Computed values

r²SCAN+rVV10 run on Mo (110), bare, reaction Ru(tmm)(CO)3 → C7H5O3Ru* + H* (by C-H scission; Ru(tmm)(CO)3 = tricarbonyl(trimethylenemethane)ruthenium) at a full inhibitor layer of acetic acid (bound by AcOH → C2H3O* + O* + ½ H2; 3.9 per nm²), 1.54 nm² cell (remark: an unconfirmed saddle; the inhibitors move aside, over an unknown barrier) finished: Bader charge on the reacting C atom in the transition state = -0.55 e, Bader charge on the reacting H atom in the transition state = -0.14 e
rev-vdW-DF2 run on Rh(CH2CHCH2)2(ads) → Rh(CH2CHCH2)(CH2CCH2)(ads) + H(ads) on Si-terminated RhSi(011) (MnP type, axes b < a < c) (remark: this method puts whole depositions too far uphill) finished: Δ_rE for separately adsorbed species = -0.06 eV
DFT (r2SCAN) run on a-InGaZnO4 at a low density of 5.24 g/cm³, O atom (bonded to 2 In and 1 Zn; 2.34 Å from the defect) at an O vacancy holding one H (charge -1; as H on metal; the missing O was bonded to 2 In and 1 Zn; nearest metals In at 1.6 Å, In at 1.8 Å, Zn at 2.2 Å, Zn at 2.6 Å and In at 3.4 Å) (remark: such values missed their lab check; a learned potential made the glass; metals trap two of the electrons, and in HSE06 such forms are almost never as stable as charge +1) finished: ¹⁷O quadrupole coupling C_Q (eQV_zz/h) = 5.96 MHz, η_Q = 0.73
B2GP-PLYP-D3(BJ)//ωB97X-D3(BJ) run on gas-phase dissociative ionization e⁻ + WF5(OSiMe3) → WF5⁺ + OSiMe3 + 2 e⁻ (remark: not checked against measurements) finished: 0 K thermochemical threshold energy = 13.94 eV
DD-r²SCAN + one-dimensional multiphonon theory with HSE06 coupling run on alpha-GaN, Co_{i} defect, net spin 3 μB at charge +2 and 2 μB at charge +1 (remark: other routes probably dominate; such values missed their lab check badly, and real capture can be far faster) finished: electron capture cross-section σ_n at 300 K via direct multiphonon emission, defect charge q = +2 before capture = 1.1e-23 cm²
HSE06 (partly with r²SCAN force constants) + T-matrix run on AlSb (space group F-43m), Si_{Sb} defect, charge -1 (remark: not checked against measurements; the defect's scattering is probably a little low; a weak resonance can come from the cell's size) finished: phonon frequency at the scattering resonance = 3.2 THz
DFT (r2SCAN) run on amorphous multicomponent oxide with In, Ga and Zn cations in a mole ratio of 3:1:2, O atom (bonded to 3 In and 1 Zn; 2.43 Å from the defect) at interstitial H (charge -1; as H on metal; nearest metals In at 1.8 Å, In at 2.0 Å, In at 2.8 Å, In at 3.0 Å and In at 3.4 Å) (remark: such values missed their lab check; a learned potential made the glass; usually not the lowest form at this charge; includes a lasting rearrangement of the glass) finished: ¹⁷O quadrupole coupling C_Q (eQV_zz/h) = -1.31 MHz, η_Q = 0.06
DFT (r2SCAN) run on WC-type TaN, carbon diffusing interstitially, path: the lowest for long-range travel (remark: not checked against measurements) finished: migration energy = 2.66 eV